Computed values

BLYP+D3 run on kesterite CZTSe [I-4] finished: calculated band gap = 0.0 eV; vs experiment: band gap 1.0 eV (kesterite, approximate value)
MEAM (force field) run on Pd7Al [I4/mmm], +1.6% biaxial strain in the (001) plane, other dimensions held finished: energy difference ΔE with respect to the unstrained lattice = 8.890 meV per atom, ⟨σ_∥⟩ (tension positive) = 5.976 GPa
HSE06+D3(BJ) run on molybdenum disulfide [R-3m] finished: formation energy from the elements = -0.7 eV atom⁻¹; vs experiment: MoS2 (P63/mmc): formation enthalpy -275 kJ/mol (298 K)
PBEsol+D3(BJ) run on Sr2SeI2 [R-3m] finished: bulk modulus = 24 GPa
PBEsol run on Ga4PAsBiSb [Pm] finished: cell volume per atom = 26 Å3/atom
PBEsol run on BaSrCuAsO [P-1] finished: hole effective mass (harmonic mean over directions) = 0.306 m₀, shear modulus (VRH average) = 31.67 GPa, Hill-averaged Young's modulus = 80.43 GPa, maximum phonon frequency at Γ (simulation cell) = 425.8 cm-1, ν (Hill average) = 0.270, longitudinal sound speed in the polycrystalline material = 4.211 km/s
TM run on TaVSSe3 [P3m1] finished: total magnetic moment per atom = 0.1 μB per atom
SevenNet-l3i5 (machine-learned potential) run on AgCuSnTe3 [P21/m], uniaxially strained by +1.6% along [100] finished: cell volume per atom = 27 Å3/atom